| formula | space group | theory | remark | formation energy [eV per atom] | experiment |
|---|---|---|---|---|---|
| B4NPAs2 | P-42m | PBEsol | - | -0.05 | - |
| KScSTe | Pmm2 | r²SCAN | - | -1.49 | - |
| Ta2O5 | I4/mmm | PBE | doubtful: it includes the strain energy of another functional's geometry | -2.69 | Ta2O5 (β, orthorhombic): formation enthalpy = -2047.3 kJ/mol, or -3.0313 eV/atom |
| SnZrTe3 | R3m | PBE | doubtful: it includes the strain energy of another functional's geometry | -0.42 | - |
| HfZrN2 | R3m | r²SCAN | - | -1.69 | - |
| AuAlTeSe | Pmm2 | LDA | doubtful: it includes the strain energy of another functional's geometry | -0.25 | - |
| HfTiSi2 | P21/m | MACE-MPA-0 (machine-learned potential) | - | -0.77 | - |
| AsTe | F-43m | r²SCAN | - | 0.51 | - |